{"compound": "wolframite-type gallium orthotantalate", "space_group": "P2/c", "method": "MACE-MPA-0 (machine-learned potential)", "volume [Å³/atom]": 11.0}